Simulation summary

Compound	System	Functional	Remark	Vacuum level at the polarization's positive face minus that at its negative face [eV]
free-standing Hf₀.₅Zr₀.₅O₂ slab (parent phase: polar orthorhombic Pca21, orientation: (101), cation layers: 8)	polar c axis, layer-by-layer Hf/Zr ordering, 3 adsorbed HF per face per 37 Å² surface unit cell	PBEsol on r2SCAN+rVV10 geometries	not checked against measurements; it may have no barrier to the lower form; sensitive to the arrangement of H; only metastable	-2.29
(0001) slab in vacuum with 6 cation layers cleaved from bulk wurtzite GaN (space group P6_3mc)	2×2 supercell, 4 Cl⁻ adsorbed on the positive surface and as many H⁺ on the negative surface per 35 Å² cell	r2SCAN+rVV10	not checked against measurements; the relaxation didn't fully converge; unsure, as the film's gap is nearly or fully closed in r2SCAN+rVV10; sensitive to the arrangement of H	4.83